Computed values

* Au2YMg (P4/mmm), neutral Y vacancy defect, periodic cell with 32 atoms: DFT (r2SCAN) density of states N(E) averaged over approximately E_F ± 0.4 eV 0.457 states/eV per atom
* NbMo2N3 (P6322): RPA@r2SCAN formation energy from the elements -0.63 eV per atom
* PtBa4P, thin film exposing the (001) face, ca. 10 Å thick, in the ordered crystal's own setting, outermost Pt sites occupied by Rh: HSEsol density of states N(E) averaged over approximately E_F ± 0.2 eV 0.343 states/eV per atom, DOS spin polarization near E_F 13.96 %, maximum spin magnetic moment on a single atom 0.022 μ_B
* Sn3Nb2Zr3 (P6_3/mcm), In dopant on a Sn site, 1 in every 12 substituted: DFT (r2SCAN) substitutional energy 0.50 eV